formula, space group, case, functional, DOS within ~0.2 eV of E_F [states/eV per atom], spin polarisation near the Fermi level [%], max. atomic spin moment m_s [μ_B]
monoclinic LiAu6Mn, #12, at the lattice parameters of MnAu6Zn, WC, 0.353, -24.83, 3.941